First-principles data

1. bare Mo(110) surface, surface Mo atom (bonded to 10 Mo, and to O of the adsorbate; 0.1 Å above the adsorbate-free surface's top heavy atom; one of 2 alike) beside intact adsorbed tBuOH, surface coverage 0.89 nm⁻²: PBEsol ΔSCF on r²SCAN+rVV10 geometries (remark: its lab check passed, but had no case like this) EB(Mo 3d5/2) (EF = 0, calibrated to one experimental line) 227.79 eV, binding energy offset of the molybdenum 3d5/2 photoemission peak from the substrate's own peak -0.11 eV